silicon-I, substitutional manganese impurity (MnSi), charge -2, spin 5/2, about Td symmetry, nucleus: Mn with 4 Si at 2.43 to 2.44 Å, part of the defect and with the most spin
functional: r²SCAN on HSE06 geometries
Voronoi spin population of the atom: 4.342 electrons